Calculated properties

RuSi (Pm-3m), vacancy-mediated migration of Ca, on Si's site, paired with a vacancy of Si by optB86b-vdW on r2SCAN geometries (remark: not checked against measurements; may not be converged with the cell's size) → binding energy of the solute–vacancy pair (positive values mean binding) -0.13 eV
hydroxylated monoclinic HfO2(-111), with 2.3 terminal OH and 2.3 bridging OH per nm², reaction O-H* + O-SiH(NMe2)2* → (O)2SiH(NMe2)* + HNMe2 (later ligand exchange; following O-H* + SiH(NMe2)3 → O-SiH(NMe2)2* + HNMe2; the grafted Si is bonded to one O of the surface), 1.31 nm² cell by transition-state theory on r2SCAN+rVV10 (remark: this method missed its lab check on barriers; a higher saddle may lie on the way; other bonds change too) → log₁₀(k/s⁻¹) for barrier crossing at 100 °C 2.1, log₁₀(k/s⁻¹) for barrier crossing at 200 °C 4.5, log₁₀(k/s⁻¹) for barrier crossing at 300 °C 6.1, log₁₀(k/s⁻¹) for barrier crossing at 400 °C 7.3
bilayer of PtSSe (S-Pt-Se from the bottom) on PtSSe (Se-Pt-S from the bottom) in AcB AcB stacking, sites lettered from the bottom, anions in capitals by optB86b-vdW (remark: not checked against measurements) → VBM relative to the vacuum level above -4.912 eV, E_C − E_vac,top -4.502 eV
clean GaN(0001)-(2×2) surface with Ga adatoms, neutral Y atom on Ga's site, 1.05 nm² cell by HSE06-D3(BJ)//r2SCAN+rVV10 (remark: r2SCAN+rVV10 missed its lab check; includes a rearrangement of the surface; the dopant has lost some of that site's bonds) → E_seg, L5 → adatom position (negative if favorable) 1.75 eV
substitutional N_O defect at the (010) 180° domain wall of Pca2_1 HfO2, with the tetragonal pattern reversed and the polar layers in register, which is locally Pbca, at -2% biaxial strain across the polar axis, charge -1, defect at (0.25, 0.75, 0.25) of the non-polar parent's cell, 3-fold O site, one defect per 52 Å² of wall by HSE06 on r2SCAN+rVV10 geometries (remark: not checked against measurements; uncorrected for its images' field, which can attract the wall) → E_b to the domain wall (positive if attractive) 0.043 eV, absolute value of the defect energy difference between the two domains 0.002 eV
amorphous Ga-Zn mixed oxide with a molar Ga-to-Zn ratio of 2:1, O atom (bonded to 1 Ga and 2 Zn; 3.08 Å from the defect) at an O vacancy holding one H (charge +1; as H on metal; the missing O was bonded to 2 Ga and 1 Zn; nearest metals Ga at 1.9 Å, Zn at 2.0 Å, Ga at 2.5 Å, Ga at 2.5 Å and Zn at 3.5 Å) by r2SCAN meta-GGA (remark: such values missed their lab check; a learned potential made the glass; includes a lasting rearrangement of the glass) → ¹⁷O QCC (C_Q) 4.01 MHz, EFG asymmetry parameter η 0.58
bare Co(0001) surface, C atom (bonded to O and Ru, and to 2 Co of the surface) of intact adsorbed tricarbonyl(1,3-cyclohexadiene)ruthenium, coverage 1.19 per nm² by r2SCAN+rVV10 → C–O bond length 1.25 Å, C–Ru bond length 1.98 Å, distance from C to the nearest surface Co atom 1.85 Å, largest C(adsorbate)–Co(surface) bond distance 2.20 Å, height relative to the topmost heavy atom of the surface before adsorption 1.5 Å
N_O with added H near the a-HfO2/a-In2O3 interface, 0.6 Å into the amorphous In2O3 from interface 1 by r2SCAN meta-GGA (remark: one site in one model; includes a wider rearrangement of the stack; not checked against measurements) → energy required to remove the H atom to a free neutral atom at fixed defect charge +2 3.47 eV
diamond-cubic Ge (Fd-3m), Ru_Ge, at the measured lattice, charge -1, spin 1/2, about C3v symmetry, nucleus: Ru with 4 Ge at 2.34 to 2.37 Å, part of the defect and with the most spin by PBEsol on HSE06 geometries (remark: not checked against measurements; sensitive to the k-mesh; rough, as it's sensitive to the k-mesh) → C_Q(¹⁰¹Ru) -53.3 MHz
surface of amorphous InGaZnO4, initially bare, where 0.9 O per nm² are each replaced by 2 Br, recoil ejection of ZnBr from the surface, kick along the outward normal to the group ZnBr as a whole with ligands that it shared with its neighbours, which has 2 Zn-O, 1 Zn-Br and 1 Br-Zn bonds to the surface and whose Zn lies 1.53 Å below the highest atom, 1.16 nm² cell at 0 K by r2SCAN+rVV10 on r2SCAN geometries (remark: not checked against measurements; a learned potential made the glass) → ΔE for removal of neutral ZnBr to infinity (all atoms frozen) 6.91 eV
gas-phase dissociation Si(OH)(OEt)2 → Si(OH)(OEt) + OEt by CCSD(T)//ωB97X-D3(BJ) (remark: not checked against measurements; a structure keeps a stray imaginary mode) → bond dissociation energy at 0 K 2.84 eV
Si–N bond cleavage in Si(NHSiH3)F2-NHSiH3 (a silicon nitride cluster model) by HF2⁻ with NH4⁺ in aqueous solution, 3 further explicit waters, etchant at 1 mol/L, its parts already together, associative path by ωB97M-V/SMD//B3LYP-D4 (remark: this method missed its lab check; the change with temperature is unreliable; ωB97M-V's Si-N barriers are far below those from measured etch rates) → largest free energy barrier at 80 °C measured from the reactants or any preceding minimum 44.6 kJ mol⁻¹, log10 of the per-bond transition state theory rate in s⁻¹ at 80 °C with 1 M preformed etchant complex 6.3
the aqueous equilibrium [Mo(H2O)6]³⁺ + C2H6O7P2²⁻ ⇌ [Mo(C2H6O7P2)(H2O)4]⁺ + 2 H2O, ligand, in any protonation state: 1-hydroxyethane-1,1-diphosphonate by PBE0-D3(BJ)/SMD//B3LYP-D4 with 12 explicit outer waters (remark: the same calculation in ωB97M-V/SMD missed its lab check; the method's mean absolute error on like measurements is 3.3 log units) → common logarithm of the equilibrium binding constant at 25 °C 9.5
gaseous SnMeEt, name: ethyl(methyl)tin by G0W0@ωB97X-D3(BJ)//ωB97X-D3(BJ) → IE of occupied level 1, numbered from the top with degenerate levels merged 8.0 eV
gas-phase dissociative ionization e⁻ + NbF5(NMe3) → NbF5 + NMe3⁺ + 2 e⁻ by ωB97M-V//ωB97X-D3(BJ) (remark: not checked against measurements) → 0 K thermochemical threshold energy 9.05 eV
corundum (Al2O3), (F_O–Cl_O) defect complex, charge -1, spin 1/2, about C1 symmetry, nucleus: Al with 5 O at 1.83 to 2.14 Å, 2.48 Å from the atom with the most spin by PBEsol on HSE06 geometries (remark: this charge is never the stable one; the isotropic part lacks core polarization) → a_iso(²⁷Al) 394 MHz, axial part b of the aluminum-27 hyperfine interaction (A∥ = A_iso + 2b) 14.8 MHz
near-surface outward diffusion of atomic H in the Si-terminated ZrSi2(021) slab, axes c < a < b, 1.6 H atoms/nm², from its most stable site up to 2.58 Å deep to that on the surface by BEEF-vdW on rescaled rev-vdW-DF2 geometries (remark: not checked against measurements) → overall ΔE‡ (no ZPE correction) 0.01 eV
NbSi2 (P6222), free-standing 1.32 nm thick (0001) film, 6 atomic layers, 300 K, current along [10-10] by PBEsol on rescaled r2SCAN geometries (remark: not checked against measurements) → width-normalized ballistic conductance at ΔE_F = -0.2 eV 7.83 G₀/nm, width-normalized ballistic conductance at ΔE_F = -0.1 eV 8.26 G₀/nm, width-normalized ballistic conductance at ΔE_F = +0.1 eV 7.52 G₀/nm, width-normalized ballistic conductance at ΔE_F = +0.2 eV 7.67 G₀/nm
beta-Ga2O3 (C2/m), (Ti_Ga–Al_Ga) defect complex, charge 0, spin 1/2, on the Ga site with 6 O at a mean 2.00 Å and the Ga site with 6 O at a mean 2.00 Å, about C1 symmetry, nucleus: O with 2 Ga at 1.82 to 1.93 Å and 1 Ti at 2.01 Å, 2.01 Å from the atom with the most spin by HSE06 hybrid DFT (remark: the sign means little, as η is near 1) → oxygen-17 quadrupole coupling constant (QCC) -3.87 MHz, EFG asymmetry parameter η 0.91
reaction Pt(CH3)2(CO)2* → Pt(CH3)(CO)2* + CH3* on Si-terminated PtSi(011) (axes b < a < c) precovered with 2.5 H per nm², 1.58 nm² cell by r2SCAN+rVV10//rev-vdW-DF2 (remark: the same calculation in rev-vdW-DF2 missed its lab check on clean surfaces' barriers) → transition-state energy relative to the gas-phase reactant -1.49 eV, difference in gas-referenced transition-state energy between the covered and clean surfaces (covered − clean) -0.11 eV
amorphous In-Ga oxide (In:Ga = 3:1), O atom (bonded to 3 In; 3.21 Å from the defect) at an O vacancy (charge 0; the missing O was bonded to 3 In and 1 Ga; nearest metals In at 1.7 Å, In at 2.0 Å, Ga at 2.4 Å, In at 2.7 Å and In at 3.6 Å) by r2SCAN meta-GGA (remark: such values missed their lab check; a learned potential made the glass) → ¹⁷O QCC (C_Q) 5.02 MHz, EFG asymmetry parameter η 0.72
an adatom of Re on free-standing monolayer 2H-WSe2 by HSE06 hybrid DFT (remark: the same atoms are lower as another defect; a hybrid suits the metal reservoir poorly; not checked against measurements) → formation energy in the 0 charge state from hcp Re 6.09 eV
otherwise clean Si(001)-2×1, reaction SnH2* → Sn* + H2(g) (elimination from an adsorbed fragment; the group's H leaves with one of its own H atoms) bridging the two atoms of one dimer (Si and Si), 2.36 nm² cell by r2SCAN+rVV10 (remark: not checked against measurements) → net reaction energy to the desorbed, separated products 0.18 eV
the reaction Pt(cyclo[C(CH2)CHCHCHCH])(CH3)3* → Pt(CH3)3* + cyclo[C(CH2)CHCHCHCH]* on Pt(111) by r2SCAN+rVV10//rev-vdW-DF2 (remark: this method puts whole depositions too far uphill; an adsorbate's ring lies on the surface, and has nearly left its metal) → ΔE_r (each adsorbed species calculated separately) -1.35 eV
ScAl7N8 (Cm), Ir on Al's site, an ordered alloy, on the 2a site with 4 N neighbours at a mean 1.91 Å by HSE06 hybrid DFT → nearest-neighbour Ir–N distance, charge state -1 2.08 Å, Δr(Ir) from the lattice site, q = -1 0.40 Å, nearest-neighbour Ir–N distance, charge state -2 2.06 Å, Δr(Ir) from the lattice site, q = -2 0.45 Å, nearest-neighbour Ir–N distance, charge state -3 2.03 Å, Δr(Ir) from the lattice site, q = -3 0.58 Å
Al 5-atom cluster supported on TiN(111) with a complete F layer occupying the next layer of N sites, unreacted with the surface by DFT (PBEsol) (remark: the same calculation in r2SCAN+rVV10 missed its lab check; a lower flat form between the capping groups may have been missed; a larger cell may hold a lower, longer shape; rests on an intact structure that is metastable against reacting with the surface; an idealized termination) → flat-lying to heaped or upright conversion energy -0.28 eV
AlAs (F-43m), Mg on Al's site at the As core of the 30° Shockley partial, Burgers vector 1/6⟨112⟩, line along ⟨110⟩, glide plane (111), core structure: glide set, with its core atoms paired along the line, one defect per 16.1 Å of line by r2SCAN meta-GGA → distance between Mg and its closest neighboring atom at the core, charge -1 2.57 Å, Löwdin atomic charge of Mg at the dislocation core (defect charge state -1) 1.44 e, separation between the most favourable binding site and the centre of the dislocation core in charge state -1 1.9 Å, excess Voronoi volume, in the undecorated dislocation core, of the lowest-energy site for defect charge -1 7.8 %
ligand-exchange pathway from MoH(O)2Cl + SiH4 to MoH2(O)2 + SiH3Cl in the gas phase by ωB97X-D3(BJ) → r(Mo–H) for the bond formed in the first product 1.72 Å, Mayer bond index for the Mo-H bond formed in the first product 0.94, partial atomic charge (Hirshfeld) on Mo in product 1 0.86 e, Si-Cl distance (new bond, second product) 2.05 Å, Mayer's bond order for the new silicon-chlorine bond in the second-listed product 1.13, Hirshfeld charge on Si in the second product 0.34 e
amorphous In-Ga mixed oxide with a molar In-to-Ga ratio of 1:2, O atom (bonded to 2 In and 1 Ga at 1.81 to 2.08 Å), defect-free, quenched sample 3 by r2SCAN with semicore states (remark: such values missed their lab check; a learned potential made the glass) → ¹⁷O QCC (C_Q) 5.54 MHz
amorphous Ga-Zn mixed oxide with a molar Ga-to-Zn ratio of 1:2, O atom (neighbours Ga at 1.80 Å (which has 4 O), Zn at 2.02 Å (4 O), Zn at 2.02 Å (5 O)), defect-free, quenched sample 2, 1 eV broadening, energy scale calibrated to ZnO's measured peak by LAK with a full core hole on r2SCAN geometries (remark: such values missed their lab check; a learned potential made the glass) → leading-edge position of the O K-edge XAS at σ_abs = 0.25 Mb 532.04 eV, absorption-weighted mean photon energy ⟨E⟩ at the O K edge from 528 to 548 eV 538.32 eV, energy of the 1st of 3 peaks in the oxygen K-edge X-ray absorption spectrum 534.1 eV, energy position of oxygen K-edge XANES peak 2 of 3 537.2 eV, position of the 3rd of 3 oxygen K-edge X-ray absorption peaks 544.7 eV
first transition state in the aqueous cleavage of the Si-Cl bond of Si(SiH3)3-Cl (a cluster model of silicon after a halogen's etch) by HF, 3 further explicit waters, etchant at 1 mol/L, associative path; at this point: Si-F forms and H transfer by B3LYP-D4/C-PCM → Si–Cl_LG distance (LG: leaving group) 2.197 Å, absolute value of the imaginary frequency 112 1/cm, d(Si–F) of the forming bond 2.443 Å, angle θ between the incipient bond and the bond to the leaving group (LG) 177 degrees
Ho-doped monoclinic HfO2 (P21/c) with Ho on 12.5% of cation sites and charge-compensating vacancies on 3.12% of O sites, stress-free, one quasi-random Hf28Ho4O62 cell by DFT-LDA (remark: not checked against measurements) → shortest axis of the pseudocubic unit cell 5.098 Å, middle pseudocubic lattice parameter 5.154 Å, largest pseudocubic lattice parameter 5.249 Å